DFT-r2SCAN run on hafnium zirconium nitride HfZrN2 [P4/mmm], biaxial ε_∥ = -3%, (001) plane finished: D(E) averaged from about 0.2 eV below to about 0.2 eV above E_F = 0.284 states/eV per atom, ⟨v_F⟩ = 10.59 10⁵ m/s